clean (110) surface of tungsten, tetrakis(dimethylamido)hafnium adsorbed on a full inhibitor layer of (dimethylamino)dimethyl(octyl)silane (bound by SiMe2(nOct)(NMe2) → SiC11H26N* + CH3*; 1.3 per nm²), supercell area of 1.48 nm² / transition-state theory on rev-vdW-DF2//r2SCAN+rVV10 (remark: not checked against measurements; its electronic state is in doubt; with estimated vibrations) / common logarithm of k_des in s⁻¹ for the molecularly adsorbed species leaving intact at 150 °C: 12.2
a-HfO2 with an OH site density of 6.7 sites/nm², (cyclopentadienyl)tris(dimethylamido)hafnium adsorbed on a full inhibitor layer of octylphosphonic acid (bound by OctPO3H2 + OH* → PC8H17O3* + H* + H2O; 5.0 per nm²), less one molecule per cell,, supercell area of 1.19 nm² / transition-state theory on rev-vdW-DF2//r2SCAN+rVV10 (remark: not checked against measurements; one patch of a glass that a learned potential made; the reference layer relaxed to a lower form; with estimated vibrations) / common logarithm of k_des in s⁻¹ for the molecularly adsorbed species leaving intact at 150 °C: 11.8
a-SiO2 with an OH site density of 4.1 sites/nm², tricarbonyl(trimethylenemethane)ruthenium adsorbed on a full inhibitor layer of phenol (bound by phenol + OH* → C6H5O* + H2O; 4.1 per nm²), less one molecule per cell,, supercell area of 1.45 nm² / transition-state theory on rev-vdW-DF2//r2SCAN+rVV10 (remark: not checked against measurements; one patch of a glass that a learned potential made; the slab has a lower form; with estimated vibrations) / common logarithm of k_des in s⁻¹ for the molecularly adsorbed species leaving intact at 150 °C: 12.4
bare Cu(111), tetrakis(dimethylamido)hafnium adsorbed on a full inhibitor layer of butyltrihydroxysilane (bound by Si(nBu)(OH)3 → SiC4H11O3* + ½ H2; 5.4 per nm²), less one molecule per cell,, 1.48 nm² cell / transition-state theory on r2SCAN+rVV10 (remark: not checked against measurements; the reference layer relaxed to a lower form; with estimated vibrations) / common logarithm of k_des in s⁻¹ for the molecularly adsorbed species leaving intact at 150 °C: 12.8
bare TiN(100), (1,3-cyclohexadiene)(p-cymene)ruthenium adsorbed on a full inhibitor layer of aniline (bound by aniline → C6H6N* + ½ H2; 4.5 per nm²), 1.78 nm² cell / transition-state theory on optB88-vdW//r2SCAN+rVV10 (remark: not checked against measurements; with estimated vibrations) / common logarithm of k_des in s⁻¹ for the molecularly adsorbed species leaving intact at 150 °C: 10.4 / common logarithm of k_des in s⁻¹ for the molecularly adsorbed species leaving intact at 250 °C: 12.0